Simulation summary

## GeSi2O6 in No. 5, N_O center (site 3 of 3), 16.7% N substitution
r2SCAN+D3(BJ) results
net magnetic moment of the simulation cell (spin only): 1 μB
max. atomic spin moment m_s: 0.581 μB

## In3GaAs4 in No. 160, Hg_In center (site 3 of 3), 1 out of 12
DFT-PBE results
remark: doubtful
net magnetic moment of the simulation cell (spin only): 0.298 μB
max. atomic spin moment m_s: 0.023 μB

## SrPbTi2O6 in P4mm, Cl substituting for O (4-fold site), 8.33% Cl
DFT-PBEsol results
remark: doubtful: the moment doesn't fit the electron count, so bands are partly filled on this k-mesh
net magnetic moment of the simulation cell (spin only): 0.875 μB
max. atomic spin moment m_s: 0.340 μB

## InAl3N4 in No. 156, neutral v_N center (site 1 of 4), 32-atom supercell
PBE+D3(BJ) results
remark: doubtful
net magnetic moment of the simulation cell (spin only): 0.190 μB
max. atomic spin moment m_s: 0.032 μB

## AgAlO2 in No. 194, neutral H_i center, 32-atom supercell
HSEsol results
remark: doubtful
net magnetic moment of the simulation cell (spin only): 0.500 μB
max. atomic spin moment m_s: 0.081 μB

## MnCoPt3Ni3 in P-4m2, neutral Pt-on-Co antisite, 32-atom cell
DFT (LDA) results
remark: doubtful
net magnetic moment of the simulation cell (spin only): 2.99 μB

## In3GaSe4 in No. 156, Sn_Ga center, 1 out of 4
r2SCAN+rVV10 results
remark: doubtful: the moment doesn't fit the electron count, so bands are partly filled on this k-mesh
net magnetic moment of the simulation cell (spin only): 0.556 μB
max. atomic spin moment m_s: 0.086 μB

## InGaTe2 in I4/mcm, Sn substituting for Ga, 1 in 8
DFT-PBEsol results
remark: doubtful: the moment doesn't fit the electron count, so bands are partly filled on this k-mesh
net magnetic moment of the simulation cell (spin only): 0.726 μB
max. atomic spin moment m_s: 0.080 μB

## W3MoO12 in No. 75, neutral v_W center (site 2 of 3), 32-atom supercell
DFT-PBE results
remark: doubtful
net magnetic moment of the simulation cell (spin only): 6 μB
max. atomic spin moment m_s: 1.222 μB

## Ba2SnTiO6 in No. 225, Sb_Ti center, 1 out of 4
DFT-PBEsol results
remark: doubtful
net magnetic moment of the simulation cell (spin only): 0.479 μB
max. atomic spin moment m_s: 0.100 μB

## CdHgZnS3 in P3m1, neutral Zn vacancy (site 1 of 2), 36-atom cell
BLYP results
remark: doubtful: the moment doesn't fit the electron count, so bands are partly filled on this k-mesh
net magnetic moment of the simulation cell (spin only): 1.414 μB
max. atomic spin moment m_s: 0.185 μB

## zinc-blende AlAs, neutral v_Al center, 32-atom supercell
DFT (LDA) results
remark: doubtful: the moment doesn't fit the electron count, so bands are partly filled on this k-mesh
net magnetic moment of the simulation cell (spin only): 1.661 μB
max. atomic spin moment m_s: 0.114 μB